Simulation summary

At the HSE06+D3(BJ) level, Ti3S2Se4 (P-3m1, trigonal) shows a bulk elastic modulus of 48 GPa.

At the PBEsol level, PdTl2F6 (Fm-3m, cubic) (-0.75% uniaxial strain parallel to [110]) shows an energy relative to the unstrained structure of 0.058 meV atom⁻¹ and a σ (uniaxial, tension positive) of -0.139 GPa.

At the PBEsol level, InGaSb2 (Pmm2, orthorhombic) shows a density of electronic states g(E) within roughly 0.2 eV on either side of the Fermi level of 0.394 states/eV per atom and an average electron speed at the Fermi level of 10.05 10⁵ m/s.

According to PBE0, CaS3 (Aea2, orthorhombic) (biaxially strained by -2.25% in the (001) plane, cell otherwise fixed) has a calculated E_gap of 2.56 eV.

At the vdW-DF-cx level, MgNi2Ga (P4/mmm, tetragonal) (using the MgPd2Ga cell parameters) shows a density of electronic states g(E) within roughly 0.2 eV on either side of the Fermi level of 0.688 states/eV per atom, an average electron speed at the Fermi level of 4.070 10⁵ m/s and a maximum site-projected spin moment of 0.000 μ_B.

According to SCAN, Mg2AsH (R-3m, rhombohedral) has a mean atomic volume of 21.6 Å3/atom.

At the PBEsol level, AgCuHfSe3 (Cmcm, orthorhombic) shows a ΔEf of -0.65 eV per atom.

At the r2SCAN+D3(BJ) level, Ti3S2O4 (C2/m, monoclinic) (remark: doubtful: the cell and its end members may not have kept one structure) shows an alloy formation enthalpy from the P-3m1 parent compounds TiS2 and TiO2 of 15.83 meV atom⁻¹.